Calculated properties

When (0001)-oriented wurtzite Al0.67Sc0.33N between short-circuited titanium-terminated TiN(111) electrodes (8 cation planes thick, ordered alloy with zigzag chains of the rarer cation, rock-salt TiN strained to fit the film, single domain, with Al in place of the metal of the electrode's first plane at its top interface, polarized away from the top interface, planes counted from the interface that the polarization points away from) is calculated with r2SCAN+rVV10 (remark: not checked against measurements; the electrode is strained by up to 5.6%; an interface reacted), the density of states at the Fermi level in cation plane 7 is 0.011 per eV per cation and the density of states at the Fermi level in cation plane 8 is 0.041 per eV per cation.
We ran r2SCAN+rVV10 on a metal-ferroelectric-metal stack of (001)-oriented P4mm PbZr0.5Ti0.5O3 and V(001) electrodes at zero bias (17 cation planes thick, ending in (Zr,Ti)O2, ordered alloy, bcc V strained to fit the film, abrupt single-domain model, planes counted from the interface that the polarization points away from) (remark: not checked against measurements; the electrode is strained by up to 5.3%) and found that its density of states at the Fermi level in cation plane 7 is 0.052 per eV per cation, its density of states at the Fermi level in cation plane 8 is 0.0022 per eV per cation, its density of states at the Fermi level in cation plane 9 is 0.076 per eV per cation, its density of states at the Fermi level in cation plane 10 is 0.0037 per eV per cation, its density of states at the Fermi level in cation plane 11 is 0.12 per eV per cation and its density of states at the Fermi level in cation plane 12 is 0.0066 per eV per cation.